Computed values

Sc5Al3(110) (P4/mmm) (11.0 Å film) was studied in DFT-PBEsol, where its work function equals 3.45 eV.

Within DFT-PBEsol, a Sc-for-vanadium substitution in C15 TaV2 (1 in 16) is found to have a density of states within about 0.4 eV of the Fermi level of 1.275 states/eV per atom.

In2SnGeTe4 (P2/m) was studied in DFT-r2SCAN, where its lattice constant a equals 7.579 Å, its lattice constant b equals 4.398 Å and its lattice constant c equals 7.586 Å.

Within DFT-r2SCAN, neutral antisite Au on the Ti sublattice (next to 4 Au and 8 Ti) in Ti4AuAg (P4/mmm) (24-atom cell, from the pure elements) is found to have a formation energy of 0.45 eV.